When NbV2W (Fm-3m) is calculated with r2SCAN meta-GGA, the reflectance (λ = 450 nm) is 56 %, the reflectance (λ = 550 nm) is 57 %, the reflectance (λ = 633 nm) is 55 % and the reflectance (λ = 650 nm) is 54 %. When intermetallic SrAgZn2Sn (Imm2, orthorhombic) is calculated with r2SCAN meta-GGA, the n(Sn 5p) per atom summed over filled states is 3.9 and the normalized first moment of the occupied Sn 5p projected density of states about EF is -2.28 eV. We ran r2SCAN+U on CaFeV(P2O7)2 (P1, triclinic) and found that its pressure coefficient of the band gap dE_g/dP is -11.4 meV/GPa, its calculated dE_g/d ln V is 0.70 eV, its calculated direct band gap deformation potential ∂Eg,dir/∂ln V is 0.63 eV, its volume scaling exponent of the magnetic moment is 0.03 and its bulk modulus (K) is 61.6 GPa. When RbTlF2 (Pmc21) is calculated with r2SCAN meta-GGA, the energy above the hull (EAH) is 17 meV atom⁻¹, the cohesive energy (E_coh) is 3.51 eV atom⁻¹, the theoretical density is 6.16 g/cc and the formation enthalpy with spin-orbit coupling is -2.317 eV atom⁻¹. We ran r2SCAN meta-GGA on V6FeSi (vanadium iron silicide) (Pm-3, cubic) and found that its C_abs/V of a small sphere in water (400–700 nm) is 11 μm²/μm³ and its C_abs/V of a small sphere in water (700–1350 nm) is 2.8 μm²/μm³. When AgMnCl3 (silver manganese chloride) (R-3, rhombohedral) is calculated with r2SCAN+U, the splitting between the top valence band and the next same-spin band is 0.00 eV. We ran r2SCAN meta-GGA on Y2ZnSi (P21/m) and found that its shortest Zn–Si distance is 2.52 Å and its shortest Y–Si distance is 3.01 Å. We ran r2SCAN+rVV10 on Eu8(CN)(CN2)3I9 (P3m1, trigonal) and found that its absolute difference between majority- and minority-spin VBM energies is 2.83 eV and its spin splitting between the conduction band edges is 0.32 eV.